Computed values

| Crystal | System | Method | Remark | Result |
|---|---|---|---|---|
| amorphous SiO2 slab with an areal density of 4.1 OH per nm² | etch step (*O)2SiF2 + HCl(g) → (*O)SiClF2 + *OH (HCl breaking the Si-O back bond; once the site has reacted with 1 HF), reactant-state bonds at one Si centre: r(Si–F) = 1.57/1.58 Å, r(Si–O) = 1.59/1.61 Å, cell area = 1.45 nm² | RPBE//r2SCAN+rVV10 | not checked against measurements; one patch of a glass that a learned potential made; one site of one small amorphous model; the surface is metastable, as it has a lower form | adsorption energy before reaction (negative if bound) -0.03 eV; reaction energy (from the separated reactants to the product) 0.08 eV; reaction energy (from the separated reactants to the product, at the best site found) 0.01 eV |
| 2×1-reconstructed Si(001), otherwise H-terminated | reaction GeCl4(g) → GeCl3* + Cl* (dissociative adsorption) at the two atoms of one dimer (bare Ge and bare Ge), surface cell area 2.36 nm² | r2SCAN+rVV10 | not checked against measurements | adsorption energy before reaction (negative if bound) -0.44 eV; reaction energy (from the separated reactants to the product) -2.57 eV |
| silicon (100) surface in the 2×1 reconstruction with one hydrogen atom at each end of every dimer | etch step (*Si)2(*SiH)Si(NH2) + H2O(g) → (*Si)2Si(NH2)(OH) + *SiH2 (H2O breaking the Si-Si dimer bond), 1.18 nm² supercell | rev-vdW-DF2//r2SCAN+rVV10 | not checked against measurements | adsorption energy before reaction (negative if bound) -0.33 eV; reaction energy (from the separated reactants to the product) -0.90 eV |
| clean Ge(001)-2×1, strained by −3.0% in its plane | reaction Ge2H6(g) → GeH3* + GeH3* (dissociative adsorption; the two halves go to facing atoms of two dimer rows) at whichever two nearby dimer atoms give the lowest path (bare Ge and bare Ge), 2.41 nm² cell | RPBE//r2SCAN+rVV10 | not checked against measurements | adsorption energy before reaction (negative if bound) 0.21 eV; reaction energy (from the separated reactants to the product) -0.50 eV |